Calculated properties

When a v_Ga-Mn_Ga pair in wurtzite gallium nitride (charge +1, spin 2, about C1 symmetry, nucleus: Ga with 4 N at 1.93 to 1.95 Å, 5.17 Å from the atom with the most spin) is calculated with r²SCAN on HSE06 geometries (remark: a state with opposed spins is lower; the ground state is unsure; the isotropic part lacks core polarization; in a test radical the isotropic part was over 25% off the all-electron value), the isotropic hyperfine parameter a(⁶⁹Ga) is -25.0 MHz and the ⁶⁹Ga anisotropic hyperfine parameter b (A∥ = a + 2b) is -0.24 MHz.
When a Zn_Ga-Zn_Ga pair in beta-gallium(III) oxide (charge -1, spin 1/2, on the Ga site with 4 O at a mean 1.84 Å and the Ga site with 4 O at a mean 1.84 Å, about Cs symmetry, nucleus: Ga with 6 O at 1.89 to 2.11 Å, 3.54 Å from the atom with the most spin) is calculated with r²SCAN on HSE06 geometries (remark: the isotropic part lacks core polarization; in a test radical the isotropic part was over 25% off the all-electron value), the isotropic hyperfine parameter a(⁶⁹Ga) is -6.39 MHz and the ⁶⁹Ga anisotropic hyperfine parameter b (A∥ = a + 2b) is 0.44 MHz.